Computed values

When a sheet of monoclinic Sn₃NbS₈ (C2/m) (1L) is calculated with r²SCAN+D3(BJ) (remark: doubtful), the workfunction is 5.76 eV.